With HSE06 with spin–orbit coupling, we obtain for holes in NaAl(CO3)(OH)2 (Imma) (remark: The holes are so heavy that they may hop rather than move in bands, which the calculation assumes) a thermoelectric power at 300 K and a carrier density of 1e+18 cm⁻³ of 761 uV/K, a thermoelectric power at 300 K and a carrier density of 1e+19 cm⁻³ of 563 uV/K, a thermoelectric power at 300 K and a carrier density of 1e+20 cm⁻³ of 365 uV/K and a thermoelectric power at 300 K and a carrier density of 1e+21 cm⁻³ of 170 uV/K. With r2SCAN meta-GGA, we obtain for the Nb 3d core level of NbRh (P4/mmm) (reference: niobium, in space group 229) a BE relative to EF of 203.02 eV, a core-level shift (CLS) of 0.72 eV, an initial-state contribution to the binding energy shift of 0.78 eV and a final-state contribution to the CLS of -0.06 eV. With r²SCAN with spin–orbit coupling, we obtain for hole carriers in Ba2O5Te (C2/c) (remark: The holes are so heavy that they may hop rather than move in bands, which the calculation assumes) a peak relaxation-time-normalized power factor at 300 K of 13 ×10¹⁰ W/(m K² s), a peak relaxation-time-normalized power factor at 600 K of 18 ×10¹⁰ W/(m K² s) and a peak relaxation-time-normalized power factor at 900 K of 18 ×10¹⁰ W/(m K² s). Calculations on YCuSe2 (C2/m) with HSE06 hybrid DFT yield an ε∞ of 7.31, an optical index n of 2.70, a birefringence of 0.078, a normal-incidence reflectance below the band gap of 0.212 and an electronic polarizability αe of 15.0 Å³ per formula unit. With r2SCAN meta-GGA, we obtain for IrPTe (P21/c) an average self-force constant of Ir of 297 N/m, an average self-force constant of P of 237 N/m and an average self-force constant of Te of 217 N/m. Calculations on FeO6SbV (P42nm) (300 K) with r²SCAN+U yield a frequency at 50% cumulative lattice thermal conductivity of 88 cm-1 and a frequency at 90% cumulative lattice thermal conductivity of 243 cm-1. Calculations on CuHfSe3Tl (Cmcm) (300 K) with r2SCAN meta-GGA yield a lattice thermal conductivity of 0.91 W/m·K, a κ_lat without phonon-isotope scattering of 0.91 W/m·K, a lattice thermal conductivity at a grain size of 100 nm of 0.82 W/m·K, a lattice heat diffusivity of 0.54 mm²/s, a volumetric heat capacity at constant volume of 1.68 MJ/(m³ K) and a heat-capacity-weighted anharmonic linewidth-to-frequency ratio in percent of 4.9. Calculations on 2H-LiNbS2 (600 K) with r2SCAN meta-GGA yield a median speed of heat-carrying phonons along the lowest-κ direction of 1.7 km s⁻¹ and a median lifetime of phonons carrying heat along the worst-conducting direction of 3.9 ps. Calculations on electrons in In2GeSe4 (C2/m) with r²SCAN with spin–orbit coupling (remark: The undoped crystal's own electrons and holes change the coefficient by 10 μV/K or more up to 10¹⁹ per cm³ at 600 K and up to 10²⁰ at 900 K, and the second set's often at heavier doping and lower temperature too. Those values hang on the gap, and on giving electrons and holes the same relaxation time. r2SCAN usually makes a gap too narrow. HSE06 gives these bands a gap of 0.56 eV) yield a thermoelectric power at 300 K and a carrier density of 1e+18 cm⁻³ of -416 uV/K, a thermoelectric power at 300 K and a carrier density of 1e+19 cm⁻³ of -236 uV/K, a thermoelectric power at 300 K and a carrier density of 1e+20 cm⁻³ of -103 uV/K and a thermoelectric power at 300 K and a carrier density of 1e+21 cm⁻³ of -30 uV/K. Calculations on electron transport in pentahydroborite (CaB2O(OH)6·2H2O) with HSE06 with spin–orbit coupling yield a thermoelectric power at 900 K and a carrier density of 1e+18 cm⁻³ of -561 uV/K, a thermoelectric power at 900 K and a carrier density of 1e+19 cm⁻³ of -364 uV/K and a thermoelectric power at 900 K and a carrier density of 1e+20 cm⁻³ of -178 uV/K. Calculations on Ga2O5Zn2 (R3m) with r2SCAN meta-GGA yield a ΔE_hull of 89 meV/atom, a cohesive energy of 4.38 eV/atom and a density of 5.94 g/cm^3. With r2SCAN meta-GGA, we obtain for In2SSe3Zn (P1) a one-dimensional root-mean-square displacement of sulfur at 0 K of 5.3 pm, a one-dimensional root-mean-square displacement of sulfur at 300 K of 11.1 pm, a one-dimensional root-mean-square displacement of zinc at 0 K of 4.9 pm, a one-dimensional root-mean-square displacement of zinc at 300 K of 12.0 pm, a one-dimensional root-mean-square displacement of selenium at 0 K of 4.4 pm and a one-dimensional root-mean-square displacement of selenium at 300 K of 10.9 pm. Calculations on Al4As4CdSe (R3m) with r2SCAN meta-GGA yield an elastic constant C11 of 127 GPa, an elastic constant C12 of 43.9 GPa, an elastic constant C13 of 38.0 GPa, an elastic constant C33 of 143 GPa, an elastic constant C44 of 30.9 GPa and an elastic constant C14 of -10.6 GPa. With r2SCAN meta-GGA, we obtain for BCu2S3 (Cc) (remark: without LO-TO splitting) a highest optical phonon frequency at Γ of 663 cm-1. Calculations on electron transport in BiCuLa2S5 (Pnma) with r²SCAN with spin–orbit coupling (remark: The undoped crystal's own electrons and holes change the coefficient by 10 μV/K or more up to 10¹⁸ per cm³ at 900 K, and the second set's often at heavier doping and lower temperature too. Those values hang on the gap, and on giving electrons and holes the same relaxation time. r2SCAN usually makes a gap too narrow. HSE06 gives these bands a gap of 1.56 eV) yield a thermoelectric power at 300 K and a carrier density of 1e+18 cm⁻³ of -600 uV/K, a thermoelectric power at 300 K and a carrier density of 1e+19 cm⁻³ of -401 uV/K, a thermoelectric power at 300 K and a carrier density of 1e+20 cm⁻³ of -204 uV/K and a thermoelectric power at 300 K and a carrier density of 1e+21 cm⁻³ of -49 uV/K. Calculations on GaGd3O6 (Cmc21) (300 K) with r2SCAN meta-GGA yield a median mean free path (MFP) of heat-conducting phonons of 65 nm, a median group velocity of heat-carrying phonons of 2.6 km s⁻¹ and a median phonon scattering time for heat-carrying modes of 19 ps.